DFT (r2SCAN) gives LaPd₂AsP (P4/nmm, #129) a lanthanum electric field gradient (V_zz) of 0.35 ×10²¹ V/m², an EFG asymmetry (La) of 0.00, a magnitude of the La quadrupole coupling constant of 1.77 MHz, a highest-frequency La NQR line of 0.379 MHz, an arsenic electric field gradient (V_zz) of -11.6 ×10²¹ V/m² and an EFG asymmetry (As) of 0.00.
DFT (r2SCAN) gives NaMgZn₂F₈ (C2/m, #12) a cell volume per atom of 11.7 A^3/atom.